1. triclinic LiAlGe₆ [P1̄]: r²SCAN+rVV10 shear modulus μ 50 GPa, elastic modulus 121 GPa
2. orthorhombic Pt₄HgZn₃ [Pmmm]: r²SCAN V/N 15.1 Å³ per atom
3. trigonal LuYCu₂O₄ [P3̄m1]: r²SCAN shear modulus μ 38 GPa, elastic modulus 103 GPa
4. Be2SeS [P-4m2]: HSE06 BTE-calculated κ_latt in the direction of easiest heat flow at 300 K (DFT-HSE06) 92.94 W m-1 K-1
5. cubic LiScAu₆ [Fm3̄m]: r²SCAN magnetic moment 0.00 Bohr magnetons per atom
6. ScTaB4 [P6/mmm], (10-13) surface: r²SCAN work function φ 3.95 eV
7. ZnAlAsS [R3m]: r²SCAN V/N 21.2 Å³ per atom
8. rhombohedral Ag₃CdIn₄ [R3̄m], start: r²SCAN: G0W0 from r²SCAN hot-electron lifetime at 2 eV (G0W0) 14.6 fs, electron λ_inel (2 eV, G₀W₀) 21.3 nm, τh at 2 eV (G₀W₀) 11.4 fs, hole IMFP at 2 eV (G0W0) 11.9 nm, electron λ_inel (5 eV, G₀W₀) 4.2 nm
9. tetragonal Be₆SiO₈ [I4̄2m]: r²SCAN mean linear thermal expansion coefficient at 300 K within the full quasi-harmonic approximation (r2SCAN) 4.9 10⁻⁶/K, degree of cancellation of the positive thermal expansivity contribution by negative-γ phonon modes at T = 300 K (r2SCAN meta-GGA) 0.00 %, r2SCAN-calculated κph/CLTE at T = 300 K 20.94 MW/m
10. orthorhombic CrO₂ [Cmcm]: r²SCAN+U shear modulus μ 63 GPa, elastic modulus 159 GPa
11. tetragonal Co₈Ir [I4/mmm]: r²SCAN ΔEf 0.01 eV per atom
12. HgZn2SbI3 [Pmm2], carriers: both: HSE06 assured hole complexity factor calculated with the HSE06 hybrid functional 6.8, minimum vertical separation between the two highest valence bands near the VBM (HSE06) 0.74 eV, average effective mass of the heavier carrier (HSE06) 0.40 m₀
13. monoclinic CsZn₂AlTe₄ [P2/c]: HSEsol calculated Eg^dir 2.98 eV, density 4.38 g/cm³
14. Rh3(AsO4)(PO4)2 [Cmcm]: r²SCAN shear modulus μ 75 GPa, elastic modulus 189 GPa
15. tetragonal LaBiTe [P4/nmm]: r²SCAN+rVV10 density 8.07 g/cm³, signed distance to the hull of all other phases (positive above) -90 meV per atom, cohesive energy Ec 4.50 eV per atom, density of states at the Fermi energy 0.14 per eV per atom
16. orthorhombic Ga₃GeSbAs₂ [Imm2]: r²SCAN+rVV10 shear modulus μ 43 GPa, elastic modulus 107 GPa
17. orthorhombic TiTa₄B₁₀ [Cmmm]: r²SCAN ΔEf -0.79 eV per atom
18. MgPtO3 [R-3]: HSE06 calculated Eg 3.84 eV
19. rhombohedral Ba₂Be₂TiO₆ [R3̄m]: r²SCAN V/N 12.5 Å³ per atom
20. Sc3ZrN3 [Cm]: r²SCAN V/N 13.4 Å³ per atom
21. Sc12Ti5N18 [P-1]: r²SCAN shear modulus μ 165 GPa, elastic modulus 395 GPa
22. Ru3IrSb9Te3 [R3]: r²SCAN V/N 25.4 Å³ per atom
23. orthorhombic VCrB₂ [Amm2]: r²SCAN shear modulus μ 237 GPa, elastic modulus 564 GPa
24. triclinic InGa₇Se₁₁ [P1]: TASK TASK-calculated energy separation between the lowest direct gap and the fundamental gap 0.08 eV